Computed values

* Mn2PbAl (P4/mmm): HSE06 (remark: doubtful: it includes the strain energy of another functional's geometry) formation enthalpy 0.25 eV per atom
* Ni₇Al (Fm3̄m): revTPSS (remark: doubtful: it includes the strain energy of another functional's geometry) formation enthalpy -0.20 eV per atom
* Rb₂SnSeTe (P2₁/m): optB88-vdW (remark: doubtful: it includes the strain energy of another functional's geometry) formation enthalpy -0.91 eV per atom
* Gd₃Cd₇ (Cmmm): HSE06 formation enthalpy -0.26 eV per atom
* AgCd5 (I4/mcm): PET-MAD-S 1.6 (machine-learned potential) formation enthalpy 0.00 eV per atom
* Rh2Au (P-3m1): PBEsol formation enthalpy 0.13 eV per atom
* LaScAl₂O₆ (P4/mmm): LDA (remark: doubtful: it includes the strain energy of another functional's geometry) formation enthalpy -3.43 eV per atom
* Ag7In (Fm-3m): SCAN+rVV10 formation enthalpy -0.03 eV per atom
* ScPd6In2 (P-62m): PBEsol formation enthalpy -0.57 eV per atom
* LuWO₄ (C2/c): PBEsol formation enthalpy -2.73 eV per atom
* Al5P4As (R-3m): PBEsol formation enthalpy -0.35 eV per atom
* Mg₂HgZnSe₄ (R3m): r2SCAN formation enthalpy -0.99 eV per atom
* Co₂Cu₃ (R3̄m): r²SCAN+rVV10 (remark: doubtful: it includes the strain energy of another functional's geometry) formation enthalpy 0.05 eV per atom
* PtCoNi₂B₄ (Pm): PBEsol formation enthalpy -0.24 eV per atom
* Ga₂B₂N₃P (R3m): rev-vdW-DF2 formation enthalpy -0.45 eV per atom
* Pd₂Ni₂SnGe (C2/m): r2SCAN formation enthalpy -0.34 eV per atom